Simulation summary

With r²SCAN, we obtain for the (11-20) face of platinum nickel oxide (PtNiO2) [R-3m] (8.5 Å film) (remark: not the ground state) an electron work function of 4.9 eV.

Calculations on a (10-10) film of IrPt2 (about 12 Å thick ({211} on the underlying cubic axes), with Ag for the outermost Pt) with HSE06 yield an electron work function of 4.6 eV.

Calculations on a thin film exposing the (101) face of molybdenum silicide (MoSi2) (about 12 Å thick, with As for the outermost Si) with PBEsol+SOC yield an electron work function of 4.7 eV.

Calculations on the (11-20) face of tantalum ruthenium nickel silicide (Ta2RuNiSi2) [R3m] (6.1 Å film) with SCAN+rVV10 yield an electron work function of 4.5 eV.

Calculations on the (100) surface of SrTaIr2Al [I-4m2] (6.3 Å film) with vdW-DF-cx yield an electron work function of 3.4 eV.

Calculations on the (100) face of barium gold zinc silicide (BaAuZn2Si) [I4mm] (4.4 Å film) with TASK yield an electron work function of 2.4 eV.

With r²SCAN, we obtain for the (101) face of PtCu4 intermetallic [I4/mmm] (10.8 Å film) an electron work function of 4.7 eV.

Calculations on the (100) surface of CaZn2GaAl [Imm2] (8.1 Å film) with r2SCAN+rVV10 yield an electron work function of 4.0 eV.

Calculations on the (100) face of Ti4NO [I41md] (10.4 Å film) with HSE06 yield an electron work function of 3.6 eV.

With PBEsol, we obtain for the (001) face of calcium indium oxide (Ca4In2O) [I41/amd] (13.7 Å film) an electron work function of 3.2 eV.

Calculations on the (110) surface of MgIrRhAl [F-43m] (10.7 Å film) with r2SCAN+SOC yield an electron work function of 4.5 eV.

Calculations on a thin film exposing the (100) face of yttrium gold copper silicide (YAuCuSi2) (about 10 Å thick, with Cd for the outermost Au) with r²SCAN yield an electron work function of 4.4 eV.

With LDA, we obtain for the (110) face of MoPt2 intermetallic [Immm] (13.5 Å film) an electron work function of 5.5 eV.

With HSE06, we obtain for the (100) surface of Mg2GaAl2 [P2/m] (13.0 Å film) (remark: doubtful) an electron work function of 3.7 eV.

Calculations on the (10-10) surface of TaPd3 [P63/mmc] (14.2 Å film) with r2SCAN+SOC yield an electron work function of 4.8 eV.

With HISS+SOC, we obtain for the (001) face of rhodium tin telluride (RhSnTe) [P21/c] (12.0 Å film) an electron work function of 4.6 eV.

Calculations on the (10-10) surface of TiNi2Si6 [P-3m1] (12.8 Å film) with vdW-DF yield an electron work function of 4.7 eV.

With PBEsol, we obtain for the (001) face of Co5Pt6Ni intermetallic [Immm] (16.9 Å film) an electron work function of 5.3 eV.

Calculations on the (11-20) face of CoCuSn2 intermetallic [P-6m2] (4.0 Å film) with HSE06 (remark: doubtful) yield an electron work function of 4.3 eV.

Calculations on the (11-20) face of lanthanum aluminum selenide (La2Al2Se) [R-3m] (8.7 Å film) with HSE06 yield an electron work function of 3.4 eV.

Calculations on the (100) face of CaMg2Cu4 intermetallic [I4/mmm] (6.6 Å film) with HSE06 yield an electron work function of 4.0 eV.

Calculations on the (110) face of ZrAg5 intermetallic [P4/mmm] (4.1 Å film) with LDA yield an electron work function of 4.2 eV.

Calculations on the (010) face of Ti4W intermetallic [P21/m] (6.9 Å film) with r2SCAN+SOC yield an electron work function of 4.5 eV.

With HISS, we obtain for the (001) face of La2Rh2Zn intermetallic [C2/c] (11.5 Å film) an electron work function of 3.3 eV.

With r²SCAN, we obtain for the (001) face of Sc3SeS2 [Immm] (11.1 Å film) an electron work function of 2.8 eV.

With r²SCAN, we obtain for the (001) face of manganese nickel phosphide (MnNiP) [P4/nmm] (11.6 Å film) an electron work function of 3.6 eV.

Calculations on the (001) face of monoclinic Bi2Rh (6.2 Å film) with HSE06 yield an electron work function of 3.9 eV.

With LDA, we obtain for the (100) surface of Nb2Au [P4/nmm] (8.4 Å film) an electron work function of 3.6 eV.

Calculations on the (100) face of Au2Ag2SnBi intermetallic [I4mm] (8.3 Å film) with PBEsol yield an electron work function of 4.3 eV.

With vdW-DF2, we obtain for the (110) face of half-Heusler RhMnSb (6.4 Å film) an electron work function of 4.7 eV.

Calculations on a thin film exposing the (10-10) face of calcium manganese gallium germanide (Ca3MnGa3Ge2) (about 12 Å thick (on the ordered crystal's own axes), with Sr for the outermost Ca) with PBEsol yield an electron work function of 2.5 eV.

With PBEsol, we obtain for the (10-10) surface of Sc3FeIn3Ge2 [P-62m] (18.3 Å film) an electron work function of 3.6 eV.